rev-vdW-DF2 gives a 2D slab of TlI-type TlBr (1 monolayer) an energy of cleavage of 0.30 J/m². r²SCAN gives the (11-20) surface plane of NiCu3 [R-3m, rhombohedral] (3.7 Å thin film) a specific surface energy of 1.99 J/m². r²SCAN gives the (110) surface plane of MnNiN2 [I-42d, tetragonal] (4.5 Å thin film) a mean nearest-neighbour (NN) spacing of 1.733 Å, an extent of the slab's atomic coordinates along the surface normal of 3.203 Å and a shortest interatomic contact of 1.632 Å. PBEsol gives As substituting for V in V [Im-3m] (1 in 32) a ΔE_sub of -1.48 eV. r²SCAN predicts that TiFeCoIn [F-43m, cubic] has a volume of 13.6 Å³ per atom. PBEsol predicts that a neutral Si vacancy defect (VSi) in Au5AgSi [P4/mmm, tetragonal] (28-atom cell, chemical potentials of the pure elements) (remark: doubtful) has an E_form of 0.96 eV. PBEsol gives Sc2IrNiPt2 [C2/m, monoclinic] a K_0 of 201 GPa. HSE06 predicts that a neutral Mo vacancy defect (VMo) (site 4 of 4) in TaMo4N5 [Amm2, orthorhombic] (50 atoms/cell) has a near-Fermi-level density of states (DOS, window half-width ≈ 0.4 eV) of 0.352 states/eV per atom. r²SCAN+rVV10 predicts that a substitutional Al impurity at the Pb site (AlPb) (6-fold site) in PbS [P2_1/m, monoclinic] (sublattice concentration 1/16) has a ΔE_sub of -0.30 eV. PBEsol gives the (010) surface of MnFe3Co2 [Cmmm] (11.9 Å film) a mean nearest-neighbour (NN) spacing of 2.394 Å, an extent of the slab's atomic coordinates along the surface normal of 9.909 Å and a shortest interatomic contact of 2.345 Å. r²SCAN predicts that a neutral C vacancy defect (VC) in Hf3NbCN2 [Imm2, orthorhombic] (35 atoms/cell) has a mean outward NN displacement Δr around the defect of 0.073 Å and a largest atomic shift in the host crystal of 0.131 Å. LAK gives a substitutional Sb impurity at the Te site (SbTe) in Ba2OTe [P4/nmm, tetragonal] (with 25% antimony) a M_tot per cell of 1 μB and a maximum site-projected spin moment of 0.269 μB. r²SCAN+D3(BJ) gives Sn4Cd3HgSe8 [R3m] a conduction-band effective mass of 0.66 m0. PET-OMat-S (machine-learned potential) gives BaPd2SnSb [P2_1/m, monoclinic] a ΔH_f of -0.76 eV per atom. PBEsol predicts that CsRbPb2Br6 [P4/mmm, tetragonal] has a volume of 40.4 Å³ per atom. r²SCAN predicts that Fe substituting for Mo in TiNbMo2 [P4/mmm] (1 in 16) has a unit-cell parameter a of 4.492 Å, a c of 3.175 Å, a mean dopant–neighbour distance over the 8 closest atoms of 2.704 Å and a per-atom volume change ΔV/V_0 of -1.016 %. r²SCAN predicts that neutral antisite Al on the Ga sublattice (AlGa) (site 1 of 3) in Ga3Al2N4P [Cm, monoclinic] (30-atom cell, chemical potentials of the pure elements) has an E_form of -1.50 eV. MACE-MPA-0 (machine-learned potential) gives the (010) surface plane of VCr5 [Cmmm, orthorhombic] (6.0 Å thin film) a specific surface energy of 3.18 J/m². MACE-MPA-0 (machine-learned potential) predicts that HfTi3Cr2Ir2 [I4mm, tetragonal] has a ΔH_f of -0.49 eV per atom. PET-OMat-S (machine-learned potential) gives the (10-10) surface plane of Zr3Rh2NiGa3 [P-62m, hexagonal] (18.5 Å thin film) a specific surface energy of 1.73 J/m². PBEsol predicts that the (100) surface of W3Mo [P4/nmm] (9.4 Å film) has a WF of 4.23 eV. PBEsol predicts that Sc3GeTe2 [C2/c, monoclinic] (remark: without LO-TO splitting) has a highest phonon wavenumber at q = 0 (without LO–TO splitting) of 239 cm^-1. PET-MAD-S 1.6 (machine-learned potential) gives BaY4In5 [P4/mmm, tetragonal] an elastic stiffness constant C11 of 41.48 GPa, an elastic stiffness constant C12 of 50.44 GPa, an elastic stiffness constant C13 of 43.91 GPa, an elastic stiffness constant C33 of 64.56 GPa and an elastic stiffness constant C44 of 35.65 GPa. PBEsol predicts that Mg4CdHgSe6 [P1, triclinic] has a conduction-band effective mass of 0.15 m0. rVV10 gives a substitutional Br impurity at the S site (Br(S)) (site 4 of 4) in W2VReS8 [Pmm2, orthorhombic] (sublattice concentration 1/16) a ΔE_sub of 1.15 eV. optB86b-vdW predicts that a substitutional Au impurity at the Ni site (AuNi) (site 1 of 2) in RuPtNi2Al4 [P4/mmm, tetragonal] (sublattice concentration 1/8) (remark: doubtful: it includes the strain energy of another functional's geometry) has a ΔE_sub of 1.11 eV. MACE-MPA-0 (machine-learned potential) predicts that Na3LiPtO4 [Cm, monoclinic] has a highest Gamma-point phonon wavenumber of the calculated cell of 602.9 cm^-1 and an enthalpy of mixing ΔH_mix from the I4/m end members Li4PtO4 and Na4PtO4 of 16.25 meV per atom. PBEsol predicts that the neutral Na self-interstitial (Na(i)) in Cs2NaFeBr6 [I4/mmm, tetragonal] (30-atom cell, chemical potentials of the pure elements) (remark: not the ground state) has an E_form of -1.81 eV. r²SCAN predicts that the (11-20) surface plane of ZrV3C4 [R-3m, rhombohedral] (4.5 Å thin film) has a mean nearest-neighbour (NN) spacing of 2.039 Å, an extent of the slab's atomic coordinates along the surface normal of 3.164 Å and a shortest interatomic contact of 1.947 Å. r²SCAN gives a substitutional Si impurity at the P site (SiP) in dittmarite-type KH2CoPO5 (sublattice concentration 1/4) a unit-cell parameter a of 5.543 Å, a lattice parameter b of 8.295 Å, a c of 4.756 Å, a mean dopant–neighbour distance over the 4 closest atoms of 1.639 Å and a per-atom volume change ΔV/V_0 of -0.115 %. PBEsol predicts that the (100) surface plane of CaAg2SiSe4 [I222, orthorhombic] (3.5 Å thin film) has a specific surface energy of 0.22 J/m². PET-MAD-S 1.6+D3(BJ) (machine-learned potential) gives a substitutional In impurity at the Ge site (InGe) in chalcopyrite MgGeAs2 (sublattice concentration 1/8) a ΔE_sub of -0.17 eV.